DFT results

InCuHf4C2 (space group P-6m2) / DFT (r2SCAN) / electron occupation of the 5p subshell per indium atom: 2.3 / EF-referenced center of mass of the occupied In 5p partial DOS: -2.67 eV / electron occupation of the 2p subshell per carbon atom: 3.3 / EF-referenced center of mass of the occupied C 2p partial DOS: -3.61 eV
Tl2VBr4Cl2 (space group C2/m) / r2SCAN+U+rVV10 / electron occupation of the 6s subshell per thallium atom: 2.0 / Tl 6s-band center vs. VBM (occupied states): -3.37 eV / electron occupation of the 6p subshell per thallium atom: 0.8 / electron occupation of the 3d subshell per vanadium atom: 3.4 / V 3d-band center vs. VBM (occupied states): -2.58 eV / electron occupation of the 4p subshell per bromine atom: 5.3
InCu2Ba6 (space group Immm) / DFT (r2SCAN) / electron occupation of the 5p subshell per barium atom: 6.0 / EF-referenced center of mass of the occupied Ba 5p partial DOS: -14.43 eV / electron occupation of the 3d subshell per copper atom: 9.9 / EF-referenced center of mass of the occupied Cu 3d partial DOS: -2.80 eV / electron occupation of the 5s subshell per indium atom: 1.7 / EF-referenced center of mass of the occupied In 5s partial DOS: -4.89 eV
BeZnSe2 (space group Pmc21) / DFT (r2SCAN) / electron occupation of the 3d subshell per zinc atom: 10 / Zn 3d-band center vs. VBM (occupied states): -6.52 eV / electron occupation of the 4p subshell per selenium atom: 4.8 / Se 4p-band center vs. VBM (occupied states): -2.76 eV
CrSbO2F6 (space group P-1) / r2SCAN+U+rVV10 / electron occupation of the 2p subshell per oxygen atom: 4.7 / O 2p-band center vs. VBM (occupied states): -3.32 eV / electron occupation of the 2p subshell per fluorine atom: 5.5 / F 2p-band center vs. VBM (occupied states): -3.62 eV
Au3Pd4 (space group C2/m) / DFT (r2SCAN) / electron occupation of the 4d subshell per palladium atom: 9.4 / EF-referenced center of mass of the occupied Pd 4d partial DOS: -2.03 eV / electron occupation of the 5d subshell per gold atom: 9.7 / EF-referenced center of mass of the occupied Au 5d partial DOS: -3.98 eV
Mg3PtIn3Ge2 (space group P-62m) / DFT (r2SCAN) / electron occupation of the 4s subshell per germanium atom: 1.5 / EF-referenced center of mass of the occupied Ge 4s partial DOS: -8.58 eV / electron occupation of the 4p subshell per germanium atom: 3.6 / EF-referenced center of mass of the occupied Ge 4p partial DOS: -2.85 eV
Ir5Sc (space group Cmmm) / DFT (r2SCAN) / electron occupation of the 3d subshell per scandium atom: 2.0 / EF-referenced center of mass of the occupied Sc 3d partial DOS: -2.89 eV / electron occupation of the 5d subshell per iridium atom: 7.9 / EF-referenced center of mass of the occupied Ir 5d partial DOS: -3.44 eV
NbCuO3F (space group P-1) / DFT (r2SCAN) / electron occupation of the 3d subshell per copper atom: 9.2 / Cu 3d-band center vs. VBM (occupied states): -1.79 eV / electron occupation of the 4d subshell per niobium atom: 2.5 / Nb 4d-band center vs. VBM (occupied states): -4.16 eV / electron occupation of the 2p subshell per oxygen atom: 4.9 / O 2p-band center vs. VBM (occupied states): -3.03 eV
Bi3GaBa3 (space group Cmce) / r2SCAN+rVV10 / electron occupation of the 5p subshell per barium atom: 6.0 / Ba 5p-band center vs. VBM (occupied states): -13.80 eV / electron occupation of the 4s subshell per gallium atom: 1.3 / Ga 4s-band center vs. VBM (occupied states): -6.45 eV / electron occupation of the 4p subshell per gallium atom: 2.1 / electron occupation of the 6s subshell per bismuth atom: 1.8
brownmillerite GaScSr2O5 / DFT (r2SCAN) / electron occupation of the 3d subshell per scandium atom: 1.2 / Sc 3d-band center vs. VBM (occupied states): -2.27 eV / electron occupation of the 4s subshell per gallium atom: 0.5 / Ga 4s-band center vs. VBM (occupied states): -5.74 eV / electron occupation of the 4p subshell per gallium atom: 0.8 / Ga 4p-band center vs. VBM (occupied states): -3.36 eV
JBW-type SiO2 / DFT (r2SCAN) / electron occupation of the 3p subshell per silicon atom: 0.9 / Si 3p-band center vs. VBM (occupied states): -4.79 eV / electron occupation of the 2p subshell per oxygen atom: 5.2 / O 2p-band center vs. VBM (occupied states): -2.91 eV
MnCr2TaO8 (space group Cmmm) / r2SCAN+U / electron occupation of the 2p subshell per oxygen atom: 4.9 / O 2p-band center vs. VBM (occupied states): -3.68 eV
Pd20Sb7 (space group R-3) / DFT (r2SCAN) / electron occupation of the 4d subshell per palladium atom: 9.4 / EF-referenced center of mass of the occupied Pd 4d partial DOS: -2.94 eV / electron occupation of the 5s subshell per antimony atom: 1.5 / EF-referenced center of mass of the occupied Sb 5s partial DOS: -10.38 eV / electron occupation of the 5p subshell per antimony atom: 3.2 / EF-referenced center of mass of the occupied Sb 5p partial DOS: -4.51 eV
Ga3Pt2La3 (space group Cmcm) / DFT (r2SCAN) / electron occupation of the 4s subshell per gallium atom: 1.2 / EF-referenced center of mass of the occupied Ga 4s partial DOS: -6.33 eV / electron occupation of the 4p subshell per gallium atom: 2.2 / EF-referenced center of mass of the occupied Ga 4p partial DOS: -2.07 eV
CdGeO3 perovskite / DFT (r2SCAN) / electron occupation of the 2p subshell per oxygen atom: 5.1 / O 2p-band center vs. VBM (occupied states): -2.69 eV
Mo2V3Nb (space group P4/mmm) / DFT (r2SCAN) / electron occupation of the 4d subshell per niobium atom: 4.4 / EF-referenced center of mass of the occupied Nb 4d partial DOS: -1.85 eV / electron occupation of the 3d subshell per vanadium atom: 3.9 / EF-referenced center of mass of the occupied V 3d partial DOS: -1.49 eV / electron occupation of the 4d subshell per molybdenum atom: 5.4 / EF-referenced center of mass of the occupied Mo 4d partial DOS: -2.11 eV
AsTeSe4 (space group C2/m) / r2SCAN+rVV10 / electron occupation of the 4p subshell per selenium atom: 4.3 / EF-referenced center of mass of the occupied Se 4p partial DOS: -2.66 eV
Ta2La2CaN6 (space group I4/mmm) / DFT (r2SCAN) / electron occupation of the 2p subshell per nitrogen atom: 4.1 / N 2p-band center vs. VBM (occupied states): -3.07 eV
IrLa2Ge3 (space group Pmm2) / DFT (r2SCAN) / electron occupation of the 4s subshell per germanium atom: 1.3 / EF-referenced center of mass of the occupied Ge 4s partial DOS: -8.85 eV / electron occupation of the 4p subshell per germanium atom: 2.8 / EF-referenced center of mass of the occupied Ge 4p partial DOS: -3.02 eV
Au2RhY8 (space group C2/m) / DFT (r2SCAN) / electron occupation of the 4d subshell per yttrium atom: 2.1 / EF-referenced center of mass of the occupied Y 4d partial DOS: -1.47 eV / electron occupation of the 4d subshell per rhodium atom: 8.4 / EF-referenced center of mass of the occupied Rh 4d partial DOS: -2.64 eV / electron occupation of the 5d subshell per gold atom: 9.5 / EF-referenced center of mass of the occupied Au 5d partial DOS: -5.05 eV
Pd2PrSi2 (space group I4/mmm) / DFT (r2SCAN) / electron occupation of the 5d subshell per praseodymium atom: 2.2 / EF-referenced center of mass of the occupied Pr 5d partial DOS: -2.49 eV / electron occupation of the 4d subshell per palladium atom: 9.3 / EF-referenced center of mass of the occupied Pd 4d partial DOS: -3.72 eV / electron occupation of the 3p subshell per silicon atom: 2.9 / EF-referenced center of mass of the occupied Si 3p partial DOS: -3.33 eV
BiLaO3 (space group P21/c) / DFT (r2SCAN) / electron occupation of the 6p subshell per bismuth atom: 1.4 / Bi 6p-band center vs. VBM (occupied states): -3.70 eV / electron occupation of the 2p subshell per oxygen atom: 4.9 / O 2p-band center vs. VBM (occupied states): -2.26 eV
tavorite LiMnPO5H / r2SCAN+U / electron occupation of the 2p subshell per oxygen atom: 5.1 / O 2p-band center vs. VBM (occupied states): -3.70 eV
ZnIrRhSc (space group Pmmm) / DFT (r2SCAN) / electron occupation of the 3d subshell per scandium atom: 1.9 / EF-referenced center of mass of the occupied Sc 3d partial DOS: -2.83 eV / electron occupation of the 4d subshell per rhodium atom: 8.5 / EF-referenced center of mass of the occupied Rh 4d partial DOS: -2.29 eV / electron occupation of the 5d subshell per iridium atom: 8.3 / EF-referenced center of mass of the occupied Ir 5d partial DOS: -2.52 eV
In2Ti6CO (space group Fm-3m) / DFT (r2SCAN) / electron occupation of the 3d subshell per titanium atom: 2.9 / EF-referenced center of mass of the occupied Ti 3d partial DOS: -1.94 eV / electron occupation of the 5s subshell per indium atom: 1.2 / EF-referenced center of mass of the occupied In 5s partial DOS: -6.79 eV / electron occupation of the 5p subshell per indium atom: 2.7 / EF-referenced center of mass of the occupied In 5p partial DOS: -2.73 eV
Li2FeGeO4 (space group Pmn21) / r2SCAN+U / electron occupation of the 3d subshell per iron atom: 6.2 / Fe 3d-band center vs. VBM (occupied states): -3.29 eV / electron occupation of the 4s subshell per germanium atom: 0.5 / Ge 4s-band center vs. VBM (occupied states): -8.28 eV / electron occupation of the 4p subshell per germanium atom: 1.0 / Ge 4p-band center vs. VBM (occupied states): -5.52 eV
CeAg2NaCl8 (space group P2/m) / r2SCAN+rVV10 / electron occupation of the 4d subshell per silver atom: 9.7 / Ag 4d-band center vs. VBM (occupied states): -2.64 eV / electron occupation of the 5d subshell per cerium atom: 1.9 / electron occupation of the 4f subshell per cerium atom: 1.0 / Ce 4f-band center vs. VBM (occupied states): -1.77 eV / electron occupation of the 3p subshell per chlorine atom: 5.4
ZnSrBaSe3 (space group Pnma) / r2SCAN+rVV10 / electron occupation of the 5p subshell per barium atom: 6.0 / Ba 5p-band center vs. VBM (occupied states): -12.41 eV / electron occupation of the 3d subshell per zinc atom: 10 / Zn 3d-band center vs. VBM (occupied states): -6.34 eV / electron occupation of the 4p subshell per selenium atom: 5.4 / Se 4p-band center vs. VBM (occupied states): -1.61 eV
TiRb2I4Cl2 (space group C2/m) / r2SCAN+rVV10 / electron occupation of the 3p subshell per chlorine atom: 5.5 / Cl 3p-band center vs. VBM (occupied states): -2.82 eV
Ag2PbNpCl8 (space group P-1) / r2SCAN+U / electron occupation of the 4d subshell per silver atom: 9.9 / Ag 4d-band center vs. VBM (occupied states): -1.86 eV / electron occupation of the 6s subshell per lead atom: 2.0 / Pb 6s-band center vs. VBM (occupied states): -6.74 eV / electron occupation of the 6p subshell per lead atom: 1.2 / electron occupation of the 6d subshell per neptunium atom: 2.1
C4H2O3 (space group P212121) / r2SCAN+rVV10 / electron occupation of the 2p subshell per carbon atom: 2.4 / C 2p-band center vs. VBM (occupied states): -4.91 eV / electron occupation of the 1s subshell per hydrogen atom: 0.7 / H 1s-band center vs. VBM (occupied states): -5.73 eV / electron occupation of the 2p subshell per oxygen atom: 4.5 / O 2p-band center vs. VBM (occupied states): -3.37 eV